Calculated properties

formula & system & method & height gain of the MgF after 6.25 fs [Å] & height gain of the MgF after 12.56 fs [Å] & height gain of the MgF after 18.97 fs [Å] & height gain of the MgF after 25.47 fs [Å] & height gain of the MgF after 33.14 fs [Å] & height gain of the MgF after 41.96 fs [Å] \\
\hline
initially bare MgO(100), with O replaced by 2 F at 5.7 per nm² & recoil ejection of MgF from the surface, 16.85 eV outward normal kick, whole MgF moiety with shared ligands, anchored by 1 Mg-O, 3 Mg-F and 2 F-Mg bonds, Mg 0.16 Å below the highest atom, 1.41 nm² cell, 0 K, 1 trajectory & r2SCAN molecular dynamics & 0.540 & 1.05 & 1.55 & 2.01 & 2.51 & 3.03 \\